MgCd₄Se₅ [I-4] / r²SCAN+rVV10 / hole mass (in the ab plane) 0.87 m_e / hole mass (along c) 0.87 m_e
NpBr2Cl2 [Cmmm] / r²SCAN+rVV10 / hole mass (along c) 1.8 m_e / hole mass (along b) 17 m_e / hole mass (along a) 19 m_e
LiIrAg₂H₆ [P-3m1] / r2SCAN / hole mass (in the ab plane) 0.60 m_e / hole mass (along c) 1.5 m_e
Na₂CdSnSe₄ [I-4] / r²SCAN+rVV10 / hole mass (in the ab plane) 1.2 m_e / hole mass (along c) 0.44 m_e
Cs₂Sn₃Sb₂S₁₀ [P2₁/c] / r²SCAN+rVV10 / hole mass (at 4° from [10−1]) 5.8 m_e / hole mass (along b) 8.5 m_e / hole mass (at 26° from the normal to the bc plane) 9.1 m_e
KNa₃Np₂S₆ [C2/m] / r2SCAN / hole mass (along b) 3.0 m_e / hole mass (at 3° from c) 4.2 m_e / hole mass (at 3° from the normal to the bc plane) 9.1 m_e
SrYAgS₃ [P2₁/m] / r2SCAN / hole mass (along b) 0.44 m_e / hole mass (at 2° from the normal to the bc plane) 4.8 m_e / hole mass (at 2° from c) 22 m_e
Na₂PbRhF₈ [P2/m] / r2SCAN / hole mass (along b) 1.1 m_e / hole mass (at 2° from a) 7.7 m_e / hole mass (at 2° from the normal to the ab plane) 29 m_e
Na2TeBr6 [R-3] / r²SCAN+rVV10 / hole mass (in the ab plane) 8.2 m_e / hole mass (along c) 5.8 m_e
TiICl₃ [P2₁/m] / r²SCAN+rVV10 / hole mass (along b) 0.45 m_e / hole mass (at 16° from a) 11 m_e
RbNa₆SbO₆ [R-3m] / r2SCAN / hole mass (in the ab plane) 7.6 m_e / hole mass (along c) 14 m_e
KCrO2 [R-3m] / r²SCAN+U / hole mass (in the ab plane) 5.9 m_e / hole mass (along c) 13 m_e
K₂HgCl₂F₂ [Pbam] / r2SCAN / hole mass (along c) 0.70 m_e / hole mass (along a) 3.9 m_e
FrMo(SO4)2 [P-3] / r²SCAN+U / hole mass (in the ab plane) 11 m_e
Tl₂PuSbSe₄ [P2/m] / r²SCAN+rVV10 / hole mass (at 17° from [10−1]) 4.3 m_e / hole mass (along b) 16 m_e / hole mass (at 12° from [101]) 20 m_e
NiPuCl₆ [C2/m] / r²SCAN+U+rVV10 / hole mass (along a) 1.4 m_e / hole mass (along b) 5.3 m_e